Simulation summary

## Mn2PtCu (F-43m, #216)
WC results
remark: not the ground state; doubtful
DOS near E_F (about ±0.2 eV): 0.611 states/eV per atom
spin polarization P close to the Fermi level: 6.64 %

## PtCoFe2 (P-6m2, #187)
PBEsol results
total magnetic moment per atom: 1.78 μ_B/atom